| compound | space group | method | result |
|---|---|---|---|
| Zr₂MnPt₃Si₄ | P4̄m2, No. 115 | DFT-r2SCAN | N(EF) with SOC 0.36 per eV per atom; E_coh (SOC) 5.75 eV atom⁻¹ |
| Fr₂PbTe₂ | Ibam, No. 72 | r2SCAN+rVV10 | hull distance 0.0 meV per atom; density 5.87 g cm⁻³; E_form (SOC) -0.888 eV atom⁻¹ |
| MoCr₃ | Fm3̄m, No. 225 | DFT-r2SCAN | L* value 82; CIELAB a* -1; CIELAB b* (+ yellow, − blue) 0.00; CIELAB chroma C* 1 |
| RuBrCl2 | Ama2 | r2SCAN+rVV10 | m(Ru) 0.22 μ_B; m(Br) 0.03 μ_B |
| Tl₂YGaCl₆ | R3̄, No. 148 | r2SCAN with spin–orbit coupling | VB spin splitting 0.00 meV; spin-splitting coefficient αVB 0.00 eV Å; conduction-band spin splitting Δc 0.00 meV; SOC-induced spin-splitting parameter α (conduction band) 0.00 eV Å |
| NaZn(CO₃)(OH) | Pc, No. 7 | DFT-r2SCAN | electron m* at 30° relative to [101̄] 0.48 m_0; electron effective mass along [010] 0.54 m_0; electron m* at 20° relative to [101] 0.58 m_0 |
| TlUH₂Br₈ | P1̄, No. 2 | r2SCAN+rVV10 shifted to the HSE06 gap | n(589 nm) at 35° from c 1.95; principal refractive index at 589 nm (33° from a) 2.01; refractive index at 589 nm nearly normal to the ac plane 2.05 |
| RbK₂AcI₆ | R3, No. 146 | r2SCAN+rVV10 | hull distance 73 meV per atom; crystal binding energy relative to isolated atoms 3.23 eV atom⁻¹; density 3.78 g cm⁻³; E_form (SOC) -1.690 eV atom⁻¹ |
| indium monosulfide | R3m, No. 160 | r2SCAN shifted to the HSE06 gap | calculated onset energy in excess of the band gap Eg 0.75 eV; direct absorption edge (α = 10 μm⁻¹) 2.09 eV; optical absorption coefficient for vertical transitions at a wavelength of 589 nm 12 per μm; limiting efficiency of a 0.5-micrometre-thick solar cell based on the direct absorption spectrum 13.8 % |
| C₆H₆BrCdNO₃ | P1̄, No. 2 | r2SCAN+rVV10 shifted to the HSE06 gap | direct absorption edge (α = 1 μm⁻¹) 4.85 eV; calculated onset energy in excess of the band gap Eg 0.13 eV; direct absorption edge (α = 10 μm⁻¹) 5.14 eV; optical absorption coefficient for vertical transitions at a wavelength of 589 nm 0.00 per μm; limiting efficiency of a 0.5-micrometre-thick solar cell based on the direct absorption spectrum 0.0 % |
| Ag₂CrV₂S₆ | C2/m, No. 12 | DFT-r2SCAN | closest V–S contact distance 2.31 Å; closest Ag–S contact distance 2.36 Å; closest Cr–S contact distance 2.38 Å |
| CsMgRhF6 | Imma | DFT-r2SCAN | hull distance 0.0 meV per atom; crystal binding energy relative to isolated atoms 4.29 eV atom⁻¹; density 4.46 g cm⁻³ |
| PH₂F₃ | Cmc2₁, No. 36 | r2SCAN+rVV10 | electron effective mass along the a axis 1.1 m_0; electron effective mass along [010] 1.4 m_0; effective mass of electrons along the crystallographic c axis 5.0 m_0 |
| Sc₄RhPt₅ | C2/m, No. 12 | DFT-r2SCAN | zz component of the Rh electric-field-gradient tensor in its principal axis system -10.1 ×10²¹ V/m²; ηQ(Rh) 0.93 |
| lead chlorapatite (Pb₅(PO₄)₃Cl) | - | DFT-HSE06 | calculated electronic band gap 4.58 eV |
| CsCaTiCl6 | C2 | r2SCAN+U+rVV10 shifted to the HSE06 gap | direct absorption edge (α = 1 μm⁻¹) 4.75 eV; calculated onset energy in excess of the band gap Eg 1.96 eV; direct absorption edge (α = 10 μm⁻¹) 4.84 eV; optical absorption coefficient for vertical transitions at a wavelength of 589 nm 0.00 per μm; limiting efficiency of a 0.5-micrometre-thick solar cell based on the direct absorption spectrum 1.0 % |
| NbPd₁₂Au₃ | P4/mmm, No. 123 | DFT-r2SCAN | Nb-4d N(EF) per eV per Nb atom 0.64; Pd-4d N(EF) per eV per Pd atom 0.85; Au-5d N(EF) per eV per Au atom 0.21 |
| SnTe | P63/mmc | r2SCAN+rVV10 | optical absorption per unit volume of a small spherical particle in water between 400 and 700 nm 8.0 μm²/μm³; optical absorption per unit volume of a small spherical particle in water between 700 and 1350 nm 1.5 μm²/μm³ |
| Ru2CrAl | P4/mmm | DFT-r2SCAN | zz component of the Ru electric-field-gradient tensor in its principal axis system -4.18 ×10²¹ V/m²; ηQ(Ru) 0.52; absolute value of eQV_zz/h at the ruthenium nucleus 46.5 MHz; highest nuclear quadrupole resonance frequency of ruthenium 13.3 MHz; zz component of the Cr electric-field-gradient tensor in its principal axis system 3.23 ×10²¹ V/m²; ηQ(Cr) 0.00 |
| Mg₂AlSi | P2₁/m, No. 11 | DFT-r2SCAN | mean Mg Bader volume 6.9 Å3; mean Al Bader volume 23.2 Å3; mean Si Bader volume 39.0 Å3 |
| TlHgBr3 | P21/m | r2SCAN+rVV10 | mean Tl Bader volume 32.0 Å3; mean Hg Bader volume 23.0 Å3; mean Br Bader volume 35.8 Å3 |
| AsS₂ | C2, No. 5 | r2SCAN+rVV10 | Pugh ratio (K/G) 2.09; longitudinal acoustic velocity 3.21 km s⁻¹; speed of sound (transverse waves) 1.73 km s⁻¹; Debye-averaged speed of sound 1.94 km s⁻¹; characteristic Debye temperature Θ 201 K; amorphous limit of the lattice thermal conductivity 0.45 W/(m K) |
| Ba₄Pd₂PtO₁₀ | P2₁/c, No. 14 | DFT-r2SCAN | effective mass of holes in the c direction 2.9 m_0; hole effective mass along b 31 m_0; effective mass of holes normal to the (100) plane 38 m_0 |
| V₅O₆(BO₃) | Cmc2₁, No. 36 | DFT-HSE06 | maximum absolute local magnetic moment on V (atomic-sphere integration) 1.52 μ_B |